First-principles data

β-Ga2O3, lithium dopant on a gallium site complexed with a vacancy on the oxygen sublattice (Li(Ga)–V(O)), Ga site: 4-fold O coordination, mean distance 1.84 Å, O site: 3-fold Ga coordination, mean distance 1.91 Å, net moment 1 μB (q = +1) and 0 μB (q = 0) / r2SCAN (remark: such barriers missed their lab check, and real ones can be far lower) / classical capture barrier from the configuration-coordinate curves (electron capture at charge +1): 0.45 eV